Computed values

The (110) surface of fluorite-type Al2Cu in Fm-3m (10.1 Å film) was studied in PBE+D4 (remark: doubtful), where its DOS within ~0.2 eV of EF equals 0.322 states/eV per atom.
rutile-type WO2(0 0 1) (6.8 Å film) was studied in LDA+SOC (remark: doubtful), where its DOS within ~0.2 eV of EF equals 0.154 states/eV per atom.
Within DFT (PBE), PtSTe(11-20) in P3m1 (9.6 Å film) (remark: doubtful) is found to have a DOS within ~0.2 eV of EF of 0.326 states/eV per atom.
Within DFT (PBEsol), ZrP2(0 1 0) in Pnma (3.5 Å film) (remark: doubtful) is found to have a DOS within ~0.2 eV of EF of 0.301 states/eV per atom.
Within DFT (PBEsol), the (001) surface of rock-salt TiN in Fm-3m (8.5 Å film) is found to have a DOS within ~0.2 eV of EF of 0.538 states/eV per atom.
A (001) surface slab of TiC (about 13 Å thick, with Nb for the outermost Ti) was studied in DFT (PBEsol), where its DOS within ~0.2 eV of EF equals 0.235 states/eV per atom.
Within PW91, the (110) surface of CsCl-type RuSi in Pm-3m (6.2 Å film) is found to have a DOS within ~0.2 eV of EF of 0.525 states/eV per atom.
A (101) surface slab of NiFe (about 10 Å thick ({111} on the underlying cubic axes), with Ru for the outermost Fe) was studied in DFT (PBEsol), where its DOS within ~0.2 eV of EF equals 1.220 states/eV per atom, its spin polarisation in the vicinity of the Fermi level equals -14.94 % and its largest local spin magnetic moment μ_spin equals 2.561 μB.